- AlInGaPSb2 [C2221]: PBE0 (remark: doubtful: it includes the strain energy of another functional's geometry) enthalpy of mixing ΔH_mix from the I-4m2 end members In2GaPSb2 and Al2GaPSb2 -2.763 meV per atom